Calculated properties

Calculations on W on an interfacial Si site (coherent interface, C54 TiSi2(001) / O-terminated α-quartz SiO2(0001)) (substituting for Si 1.3 Å from the interface plane, 1 solute per 0.59 nm², 1:1 surface-cell match, 0.1° rotation, SiO2 strained -2.9% and -3.4%, a < b < c setting) with DFT (r2SCAN) (remark: not checked against measurements; an idealized interface, with no sites tried inside the SiO2; may not be fully relaxed) yield an energy change on moving the solute from a substitutional site in bulk TiSi2 to the segregation site of -1.33 eV.

Calculations on Si–C bond cleavage in the SiC or SiCO cluster model Si(OH)3-CH2Si(OH)3 by HF2⁻ in aqueous solution (microsolvated by 3 extra waters, 1 mol/L etchant, associative route) with r2SCAN-D4/SMD//B3LYP-D4 (remark: this method missed its lab check) yield a ΔGRC relative to isolated reactants (T = 25 °C) of -5.6 kJ mol⁻¹, a Gibbs free energy of the first transition state (Si-F bond formation) relative to the separated reactants at 25 °C of 44.4 kJ mol⁻¹, a Gibbs free energy of the intermediate (adduct) relative to the separated reactants at 25 °C of 22.0 kJ mol⁻¹, a Gibbs free energy of TS2 (Si–C bond cleavage with H transfer) relative to the separated reactants at 25 °C of 117.7 kJ mol⁻¹ and a Gibbs free energy of the product complex relative to the separated reactants at 25 °C of -109.6 kJ mol⁻¹.

Calculations on bond scission in MoP(PF3)2* to give MoP(PF3)* and PF3* on a β-Mo2N(001) slab terminated by Mo and N atoms with rev-vdW-DF2 (remark: this method puts whole depositions too far uphill) yield a reaction energy at infinite separation of the adsorbed species of -0.04 eV.

With PBEsol on HSE06 geometries, we obtain for a Ge–Mg defect pair (GeAl–MgAl) in 2H-aluminium nitride (charge -1, spin 1/2, about C1 symmetry, nucleus: N with 3 Al at 1.86 to 1.88 Å and 1 Ge at 1.99 Å, 1.99 Å from the atom with the most spin) (remark: this charge is never the stable one) an a_iso(¹⁴N) of 68.3 MHz, a ¹⁴N anisotropic hyperfine constant b (A∥ = a + 2b) of 5.55 MHz, a ¹⁴N quadrupole coupling constant e²qQ/h of 1.39 MHz and a Voronoi spin population of the atom of 0.132 electrons.

With hybrid DFT (HSE06), we obtain for interstitial H near the interface of amorphous Al2O3 on ZnO(11-20) (depth 0.8 Å in ZnO from interface 1, O-bonded (1) at charge +1, Zn-bonded (2) at charge -1) (remark: one site in one model; not converged with the cell's size; its depth differs with its charge; this method missed its lab check) a U_eff (q = 0) of -3.76 eV.

With DFT (r2SCAN), we obtain for interstitial H in amorphous In-Hf-Zn-O with an In:Hf:Zn atomic ratio of 3:1:2 (mean across samples) (remark: a learned potential made the glass; not checked against measurements; the RPA puts such levels lower in energy; some of its traps are shallow in r2SCAN, and may ionise in a larger cell) a depth of the thermodynamic transition level ε(+1/-1) below the CBM, using the most stable site for each charge of -0.51 eV.

Calculations on a Be atom occupying a Ga lattice site (BeGa) in cubic Ga7AlAs8 (#216) (ordered alloy structure, 4a position with 4 bonds to As averaging 2.46 Å in the host, growth conditions minimizing the defect formation energy, μ − μ(element) = -0.1 eV for Be and -0.6 eV for Ga) with r2SCAN with HSE06 band edges + a hydrogenic model with r2SCAN's band mass (remark: not checked against measurements) yield a formation energy (charge 0, Fermi level at VBM) of 0.52 eV.

Calculations on a Mg–H defect pair (Mg(B)–H(i)) in hexagonal boron nitride (at the measured lattice, charge +1, spin 1/2, about C1 symmetry, nucleus: N with 3 B at 1.44 to 1.46 Å, 2.42 Å from the atom with the most spin) with hybrid DFT (HSE06) yield a p-orbital spin population in the atom's PAW sphere of 0.035 electrons.

Calculations on Al(Me-amd)Cl2 adsorbed on Al-terminated Ni2Al3(10-11) (Me-amd: N,N'-dimethylacetamidinate) with r2SCAN+rVV10//rev-vdW-DF2 (remark: the same calculation in rev-vdW-DF2 missed its lab check on binding energies) yield an adsorption free energy in the harmonic approximation at 200 °C and 10 Pa of -1.16 eV, an adsorption free energy in the harmonic approximation at 300 °C and 10 Pa of -0.80 eV and an adsorption free energy in the harmonic approximation at 400 °C and 10 Pa of -0.45 eV.

With hybrid DFT (HSE06), we obtain for a Si dangling bond (backed by two Si and one Ge) with B in place of the Si near the interface of HfO2/SiO2 on Si0.75Ge0.25(001) strained to Si (interface 1 (upper (001) face of Si0.75Ge0.25 under SiO2), 0.5 Å into Si0.75Ge0.25) (remark: one site in one model; not checked against measurements) a passivation reaction energy (negative if exothermic) exchanging atoms with α-rhombohedral B and Si (Fermi level at mid-gap of Si0.75Ge0.25) of 0.74 eV.

With ωB97X-D3(BJ), we obtain for the gas-phase reaction Ru(cyclo[CHCHCHCHN])(EtCp) + Si(CH3)(OSiH3)3 → Ru(cyclo[CHCHCHCHN])(CH3) + Si(OSiH3)3(cyclo[C(CH2CH3)CHCHCHCH]) (second reactant: a molecular model of a methyl; surface modeled: a low-k organosilicate) a reaction entropy ΔSr (298 K, 1 bar) of 21.7 J/(mol K) and a zero-point vibrational energy contribution to the heat of reaction of -9.8 kJ mol⁻¹.

With hybrid DFT (HSE06), we obtain for a regular Si-O bond near the interface of SiO2 on GaN(1-100) (1.3 Å into the amorphous SiO2 from interface 1, total charge 0, reaction: Si-O + HF → Si-F + H-O) (remark: one path at one site in one model; an end point may not be fully relaxed; not checked against measurements) an energy change from the isolated neutral site and gaseous HF to the initial state of 0.16 eV, a transition-state energy relative to the isolated neutral site and gas-phase HF of 1.85 eV and a FS energy referenced to the separated reactants, neutral site and gas-phase HF of 1.12 eV.

Calculations on a Bi atom occupying a Ta lattice site (BiTa) in ferroelectric lithium metatantalate with DFT (r2SCAN) yield a nearest-neighbor Bi-O distance (charge state 0) of 2.05 angstrom, a Bi off-site displacement, q = 0 of 0.03 angstrom, a nearest-neighbor Bi-O distance (charge state -2) of 2.21 angstrom and a Bi off-site displacement, q = -2 of 0.11 angstrom.

With r2SCAN on HSE06 geometries, we obtain for a Ca–Ta defect pair (CaHf–TaHf) in monoclinic hafnium(IV) oxide (#14) (charge -2, spin 1/2, about C1 symmetry, nucleus: Ta with 7 O at 1.96 to 2.26 Å, part of the defect and with the most spin) (remark: transition-metal guests' couplings missed their lab check; the orbital term is left out, and may be large; the isotropic part lacks core polarization; in a test radical the isotropic part was over 25% off the all-electron value) a ¹⁸¹Ta anisotropic hyperfine parameter b (A∥ = a + 2b) of -58.2 MHz.

With r2SCAN molecular dynamics, we obtain for the recoil ejection of F from the surface of initially bare Mo(100), then modified (added F: 5.1 per nm²) (kick along the outward normal to the F atom, which has 2 F-Mo bonds to the surface and is outermost, 0.79 nm² cell at 0 K, one trajectory after a recoil of 6.045 eV) (remark: the fragment may still share charge with the slab where its flight was stopped) a F restoring force (t = 7.06 fs) of 2.65 eV/Å, a F restoring force (t = 15.05 fs) of 2.43 eV/Å, a F restoring force (t = 22.84 fs) of 1.89 eV/Å, a F restoring force (t = 33.9 fs) of 1.07 eV/Å and a F restoring force (t = 46.8 fs) of 0.64 eV/Å.

Calculations on the reaction Ru(CH2CHCHCH2)(PhEt)* + O* → Ru(cyclo[C(CH2CH2)CHCHCHCHCH])(CH2CHCHCH2)* + OH* on Ru(10-15) precovered with 5.9 O per nm² (1.69 nm² cell, PhEt: ethylbenzene) with optB88-vdW//rev-vdW-DF2 (remark: the same calculation in rev-vdW-DF2 missed its lab check on clean surfaces' barriers; the layer rearranges into a higher form than its reference, and a lower one may exist; the search may have missed a lower arrangement of the layer; further bonds break past the saddle) yield an activation energy relative to the separately adsorbed reactants of 1.54 eV.